BaPdGe [P2_13] was studied in r2SCAN, where its density of electronic states g(E) within roughly 0.4 eV on either side of the Fermi level equals 0.317 states/eV per atom.

Within HSE06, a Ge_Ga center in Mg2PtGaO6 [R3] (1 out of 4) is found to have a density of electronic states g(E) within roughly 0.4 eV on either side of the Fermi level of 0.287 states/eV per atom.

Within MGGAC, a Pb_Bi center in Sr4GaBi [C2/c] (1 out of 4) is found to have a density of electronic states g(E) within roughly 0.4 eV on either side of the Fermi level of 0.570 states/eV per atom.

Within r2SCAN+rVV10, a Mn_Fe center in FePt5 [P-62m] (1 out of 6) is found to have a density of electronic states g(E) within roughly 0.4 eV on either side of the Fermi level of 0.897 states/eV per atom, a spin polarization around the Fermi energy of -11.73 %, a cell spin magnetic moment of 32.47 μB and a largest single-site spin moment (m_max) of 4.127 μB.

Within vdW-DF3-opt1, a W_Pd center in NiAs-type palladium monotelluride (1 out of 16) is found to have a density of electronic states g(E) within roughly 0.4 eV on either side of the Fermi level of 0.600 states/eV per atom.

Within PBEsol, a Cd_Zn center (next to 6 Ag and 4 Zn) in SrAg7Zn5 [C2] (1 out of 10) is found to have a density of electronic states g(E) within roughly 0.4 eV on either side of the Fermi level of 0.343 states/eV per atom.

Within HSE06, an In_Bi center in Ba4ScBi3O12 [Im-3m] (1 out of 6) (remark: doubtful: the cells may differ in a second way, such as a distortion that only some of them made, so their differences needn't come from the stated change) is found to have a density of electronic states g(E) within roughly 0.4 eV on either side of the Fermi level of 0.008 states/eV per atom.

Within HSEsol, a neutral Va_Pd center in Pd2Au [I4/mmm] (cell size N_atoms = 27) is found to have a density of electronic states g(E) within roughly 0.4 eV on either side of the Fermi level of 0.758 states/eV per atom.

Within GAM, La2Y2Ge2O [I4/mmm] is found to have a density of electronic states g(E) within roughly 0.4 eV on either side of the Fermi level of 0.971 states/eV per atom.

La2PdSi3 [P6/mmm] was studied in rMGGAC, where its density of electronic states g(E) within roughly 0.4 eV on either side of the Fermi level equals 0.389 states/eV per atom.

A Na_Ta center in CrSi2-type tantalum digermanide (16.7% Na substitution) was studied in LDA, where its density of electronic states g(E) within roughly 0.4 eV on either side of the Fermi level equals 0.356 states/eV per atom.

Within PBEsol, an In_Mn center in AlB2-type manganese diboride (1 out of 8) is found to have a density of electronic states g(E) within roughly 0.4 eV on either side of the Fermi level of 0.341 states/eV per atom, a spin polarization around the Fermi energy of 10.91 %, a cell spin magnetic moment of 3.829 μB and a largest single-site spin moment (m_max) of 2.423 μB.

A neutral Va_Zn center (site 2 of 2) in AgCuZn2 [I-4m2] (cell size N_atoms = 36) was studied in r2SCAN, where its density of electronic states g(E) within roughly 0.4 eV on either side of the Fermi level equals 0.241 states/eV per atom.

Within HSE12, Ca5Mg [P-62m] is found to have a density of electronic states g(E) within roughly 0.4 eV on either side of the Fermi level of 0.745 states/eV per atom.

Within r2SCAN-L, an Au_Al center in NiAl2O4 (nickel(II) aluminate) [I4_1/amd] (1 out of 8) is found to have a density of electronic states g(E) within roughly 0.4 eV on either side of the Fermi level of 0.204 states/eV per atom, a spin polarization around the Fermi energy of -64.48 %, a cell spin magnetic moment of 8.002 μB and a largest single-site spin moment (m_max) of 1.670 μB.

Within LDA, K2AgVCl6 [P-3m1] is found to have a density of electronic states g(E) within roughly 0.4 eV on either side of the Fermi level of 0.408 states/eV per atom, a spin polarization around the Fermi energy of 99.72 % and a largest single-site spin moment (m_max) of 2.134 μB.

NpIr2Si2 [P4/nmm] was studied in TM (remark: not the ground state), where its density of electronic states g(E) within roughly 0.4 eV on either side of the Fermi level equals 1.019 states/eV per atom, its spin polarization around the Fermi energy equals 50.32 % and its largest single-site spin moment (m_max) equals 3.431 μB.

Within vdW-DF, Ca substituting for Mg in BaMgGa [P4/nmm] (1 in 8) is found to have a density of electronic states g(E) within roughly 0.4 eV on either side of the Fermi level of 0.775 states/eV per atom.

Zr5Sc3Si [Fmm2] was studied in rVV10, where its density of electronic states g(E) within roughly 0.4 eV on either side of the Fermi level equals 1.295 states/eV per atom.

Ni substituting for Pt in YPt2Cu [P4/mmm] (1 in 16) was studied in PBEsol, where its density of electronic states g(E) within roughly 0.4 eV on either side of the Fermi level equals 0.176 states/eV per atom.

A Li_Ag center (site 6 of 6) in Ag2Cu [P3m1] (1 out of 24) was studied in r2SCAN, where its density of electronic states g(E) within roughly 0.4 eV on either side of the Fermi level equals 0.264 states/eV per atom.

Within LDA, a Ge_As center in Cu3AsS4 [P-43m] (1 out of 4) is found to have a density of electronic states g(E) within roughly 0.4 eV on either side of the Fermi level of 0.430 states/eV per atom.

A P_Si center (site 1 of 8) in GeSi8C [R3m] (1 out of 32) was studied in HSE06, where its density of electronic states g(E) within roughly 0.4 eV on either side of the Fermi level equals 0.055 states/eV per atom.

Ni8In3AuZn4 [Immm] was studied in r2SCAN, where its density of electronic states g(E) within roughly 0.4 eV on either side of the Fermi level equals 0.447 states/eV per atom.